{"compound": "amorphous HfO2 with 6.7 OH per nm²", "system": "(cyclopentadienyl)trimethoxohafnium adsorbed on a full inhibitor layer of (dimethylamino)trimethylsilane (bound by SiMe3(NMe2) + H* → SiC3H9* + C2H7N; 2.5 per nm²), less one molecule per cell,, 1.19 nm² cell, gas at 10 Pa", "method": "transition-state theory on HSE06-D3(BJ)//r²SCAN+rVV10", "remark": "not checked against measurements; one patch of a glass that a learned potential made; with estimated vibrations", "lg θ_eq for molecular adsorption at 250 °C, with no reactions considered": -3.4}